Computed values

GLLB-SC gives Sr2Ca2Sb2S (I4/mmm) a hole effective mass m_h* harmonically averaged over directions of 0.438 m0.

SCAN gives MgLi2SiTe4 (No. 121) (remark: doubtful) a hole effective mass m_h* harmonically averaged over directions of 0.988 m0.